Computed values

At the vdW-DF-C09 level, a two-dimensional (2D) nanosheet of monoclinic gallium aluminum selenide GaAlSe3 (C2/m) (2 layers) shows an electron band mass of 0.21 m_0.